Computed values

Compound  Case  Method  Remark  Result
thermal ALD of Ir on Ir(111) from Ir(acac)(CO)2, then CH3OH  doses: 10 Pa for 2 s then 100 Pa for 10 s, with 5 s purges, acac: acetylacetonate  a mean-field microkinetic model on RPBE//rev-vdW-DF2 (worse than guessing on published processes)  this model missed its lab check; the model has no sink for the precursor's carbon, so any that stays limits growth; no growth of Ir, with solid C favoured; that may be false, as this functional puts deposition too far uphill  net Ir atom uptake per ALD cycle at 100 °C 0.00 atoms/nm²; net Ir atom uptake per ALD cycle at 200 °C 0.00 atoms/nm²; net Ir atom uptake per ALD cycle at 300 °C 0.00 atoms/nm²; net Ir atom uptake per ALD cycle at 400 °C 0.00 atoms/nm²
thermal ALD of IrSi on Si-terminated IrSi(011) (axes b < a < c) from IrCp(CO)2, then SiCl4, then H2  doses: 10 Pa for 2 s then 100 Pa for 10 s then 100 Pa for 10 s, with 5 s purges  a mean-field microkinetic model on RPBE//rev-vdW-DF2 (worse than guessing on published processes)  this model missed its lab check; growth from the precursor alone may be false; the precursor already loosens a ligand as it lands; the model has no sink for the precursor's carbon, so any that stays limits growth; no growth of IrSi; that may be false, as this functional puts deposition too far uphill  net Ir atom uptake per ALD cycle at 200 °C 0.00 atoms/nm²; net Si atom uptake per ALD cycle at 200 °C 0.00 atoms/nm²; net Ir atom uptake per ALD cycle at 300 °C 0.00 atoms/nm²; net Si atom uptake per ALD cycle at 300 °C 0.00 atoms/nm²